1. gaseous AuBr3, name: gold tribromide: ωB97X-D3(BJ) minimum Au–Br distance between central atom and ligand 2.346 Å, center-to-ligand d_max(Au–Br) 2.366 Å, Br-Au-Br bond angle (min.) 95 degrees, widest angle at gold between two Au–Br bonds 170 degrees